Simulation summary

Crystal & Case & Functional & Remark & E$_{TS}$ − E(gas-phase reactant) [eV] \\
\hline
reaction Pt(CH3)2(CO)2* → Pt(CH3)(CO)2* + CH3* on Si-terminated PtSi(011) (axes b < a < c) precovered with 17.7 Pt per nm² & surface cell area 1.58 nm² & RPBE//rev-vdW-DF2 & - & -0.25 \\
AlCl3(ad) → AlCl2(ad) + Cl(ad) on Al/Ni-terminated NiAl(110) precovered with CH2CHCH2 at 3.2 × 10¹⁴ cm⁻² & supercell area of 0.94 nm² & RPBE//rev-vdW-DF2 & the surface itself rearranges; any barrier to entering the layer is left out & 0.22 \\
the reaction HCHO* → CH2* + O* on Ru(0001) precovered with 1.3 hfac per nm² & 1.59 nm² cell, hfac: hexafluoroacetylacetonate & rev-vdW-DF2 & this method missed its lab check on clean surfaces' barriers; any barrier to entering the layer is left out & -0.57 \\
elementary step CH$_3$CH$_2$I* → CH$_3$CHI* + H* on Rh(111) precovered with 1.9 cyclopentadienyl groups per nm² & surface cell area 1.57 nm² & rev-vdW-DF2 & this method missed its lab check on clean surfaces' barriers; any barrier to entering the layer is left out; only an estimate, as no saddle converged; a reactant or product has no intact minimum; further bonds break past the saddle & -0.77 \\